DFT results

With hybrid DFT (HSE06), we obtain for LuSbO₄ in Cmmm, no. 65 a computed band gap E_g of 3.20 eV.
Calculations on La₂PCl₂ in R-3m, no. 166 with vdW-DF3-opt2 yield a computed band gap E_g of 0.00 eV.